Calculated properties

Within DFT (r2SCAN), Y3PuS6 (P21/m) is found to have a mean Y Bader volume of 14.5 Å³, a mean Pu Bader volume of 20.3 Å³ and a mean S Bader volume of 28.7 Å³.
V₂O₃F₃ (P1) was studied in r²SCAN+U, where its mean V Bader volume equals 6.7 Å³, its mean O Bader volume equals 14.5 Å³ and its mean F Bader volume equals 13.5 Å³.
Within r²SCAN+rVV10, Ba₂HgS₃ (Pnma) is found to have a mean Ba Bader volume of 26.7 Å³, a mean Hg Bader volume of 22.9 Å³ and a mean S Bader volume of 30.4 Å³.
Within DFT (r2SCAN), SrEu(CN2)I2 (Cm) is found to have a mean Sr Bader volume of 19.8 Å³, a mean Eu Bader volume of 21.8 Å³, a mean C Bader volume of 7.3 Å³, a mean N Bader volume of 18.8 Å³ and a mean I Bader volume of 56.3 Å³.
Within DFT (r2SCAN), Y₅Ru₂Sb (I4/mcm) is found to have a mean Y Bader volume of 18.7 Å³, a mean Ru Bader volume of 32.4 Å³ and a mean Sb Bader volume of 42.9 Å³.
La3Cu2Ga4 (Cm) was studied in DFT (r2SCAN), where its mean La Bader volume equals 23.2 Å³, its mean Cu Bader volume equals 19.3 Å³ and its mean Ga Bader volume equals 22.2 Å³.
orthorhombic CsAgCl₂ was studied in r²SCAN+rVV10, where its mean Cs Bader volume equals 36.0 Å³, its mean Ag Bader volume equals 21.4 Å³ and its mean Cl Bader volume equals 29.2 Å³.
Within DFT (r2SCAN), AcAuAsH (P3m1) is found to have a mean Ac Bader volume of 24.5 Å³, a mean Au Bader volume of 23.6 Å³, a mean As Bader volume of 25.7 Å³ and a mean H Bader volume of 6.7 Å³.
BaLaZn₄ (Imm2) was studied in DFT (r2SCAN), where its mean Ba Bader volume equals 27.2 Å³, its mean La Bader volume equals 25.6 Å³ and its mean Zn Bader volume equals 23.2 Å³.
Within DFT (r2SCAN), TaRu₄Ga₃ (I4/mmm) is found to have a mean Ta Bader volume of 12.2 Å³, a mean Ru Bader volume of 16.5 Å³ and a mean Ga Bader volume of 11.2 Å³.
Ti₄AlGe₆Si (I4̄m2) was studied in DFT (r2SCAN), where its mean Ti Bader volume equals 10.6 Å³, its mean Al Bader volume equals 10.3 Å³, its mean Ge Bader volume equals 19.7 Å³ and its mean Si Bader volume equals 16.9 Å³.
MoCr₈ (I4/mmm) was studied in DFT (r2SCAN), where its mean Mo Bader volume equals 16.8 Å³ and its mean Cr Bader volume equals 12.8 Å³.